DFT results

We ran r2SCAN meta-GGA on a (100)-oriented MgZn2S2Se surface (#44) (9.7 Å thick) and found that its specific surface energy is 0.51 J/m².
When a neutral Cu antisite on the Al site in Y2Cu7Al (#115) (40-atom cell, chemical potentials of the pure elements) is calculated with r2SCAN meta-GGA, the defect formation energy is 0.89 eV.
We ran MACE-MPA-0 (machine-learned potential) on a Br atom occupying a N lattice site in Ti2InN MAX phase (site fraction 1/8) and found that its substitution energy is 5.66 eV.
We ran rev-vdW-DF2 on ordered BiSbS0.5Te2.5 (#10) and found that its atomic volume is 32.2 Å^3/atom.
When a neutral Si-on-Ti antisite (site 1 of 2) in Ti2VSi3 (Amm2) (36-atom cell, from the pure elements) is calculated with PET-OMat-S (machine-learned potential), the defect formation energy is 0.94 eV.
We ran r2SCAN meta-GGA on CoCu4NiAl6 (#10) (remark: doubtful) and found that its density of electronic states g(E) within roughly 0.4 eV on either side of the Fermi level is 0.271 states/eV per atom.
We ran HSE06 hybrid DFT on a Mn atom occupying a Cu lattice site in stannite Cu2HgSnSe4 (site fraction 1/8) (remark: doubtful: the moment doesn't fit the electron count, so bands are partly filled on this k-mesh) and found that its computed HOMO-LUMO gap is 0.000 eV, its total spin magnetic moment of the cell is 4.75 Bohr magnetons and its highest spin magnetic moment among all atomic sites is 4.457 Bohr magnetons.
When Ca4Zn3Cu3Al2 (#6) is calculated with HSEsol, the atomic volume is 19.0 Å^3/atom.